First-principles data

Q: What does HSE06 give for Sn on the Mg site in chalcopyrite MgSnAs2 (space group I-42d) (remark: further charges may be stable)?
A: The charge-state transition level (2+/+) referenced to the VBM is 1.17 eV and the charge-state transition level (2+/+) under the CBM is 0.12 eV.

Task: estimate the r²SCAN+rVV10 result for the (101) surface of SrSn2Se3 (space group Immm) (ending in half a plane of SrSe over SnSe).
Answer: outward displacement of the outermost Sr atoms relative to the slab centre -0.02 Å and outward displacement of the outermost Se atoms relative to the slab centre -0.01 Å

Q: What does HSE06 give for Ag2 B2 S1 Se3(001) (space group C2) (terminated by Ag over Se, from the bulk band edges)?
A: The EA is 2.74 eV.

Q: What does r2SCAN give for In4 Ir2 Y5(010) (space group Pbam) (terminated by Y over In)?
A: The vacuum work function is 3.15 eV.

Task: estimate the RPA+ on HSE06's orbitals result for V_O-mediated Cl_O diffusion in magnesium oxide (3+ charge state) (remark: this method missed its lab check).
Answer: energy barrier for migration in three dimensions 2.14 eV

Task: estimate the r2SCAN result for the (110) surface of Ru2TiSi (space group Fm-3m) (ending in Ru2TiSi over Ru2TiSi).
Answer: surface formation energy 2.69 J/m2

Q: What does r2SCAN give for a neutral S-site vacancy in stannite Cu2HgSnS4 (S-rich limit)?
A: The ΔE_f without atomic relaxation is 2.69 eV and the change in net magnetic moment is 0.0 Bohr magnetons.

Q: What does r2SCAN give for the (Co_Si + Si_Co) defect complex in Co4 Si7 Zr4 (space group I4/mmm) (charge: 0)?
A: The energy required to interchange two atoms on nearby lattice sites is 1.85 eV.

Task: estimate the HSE06 result for antifluorite lithium selenide(110) (space group Fm-3m) (terminated by Li2Se over Li2Se, from the bulk band edges).
Answer: VBM depth below vacuum 5.80 eV

Task: estimate the r²SCAN with HSE06 band edges result for Be on the Mg site in Be2 Mg1 S3 (space group Cc).
Answer: ZPL (e⁻ capture at q = +1) 3.96 eV, reorganisation energy λ for electron capture by a centre of charge +1 1.09 eV, mean phonon energy E_ph for capture of an electron by the +1 charge state 38 meV, Huang–Rhys factor S (lower bound, electron capture, q = +1) 28.9, classical NMP barrier (e⁻ capture, initial charge state +1) 1.91 eV and free-to-bound emission peak (radiative electron capture, initial q = +1) 2.88 eV

Task: estimate the r²SCAN with HSE06 band edges result for a Li-on-Zn substitution in La2 O6 Pd1 Zn1 (space group P21/c) (remark: further charges may be stable).
Answer: charge-state transition level (0/-) referenced to the VBM 0.31 eV and charge-state transition level (0/-) under the CBM 2.63 eV

Q: What does r2SCAN give for Ba1 Cu2 Pd3(10-11) (space group P6/mmm) (terminated by half a layer of Cu over Pd and, on the other side, terminated by half a layer of Cu over BaPd2)?
A: The surface energy γ̄ (mean of top and bottom surfaces) is 1.34 J/m2 and the mean surface stress (f_xx + f_yy)/2 (tension positive) is 1.1 N/m.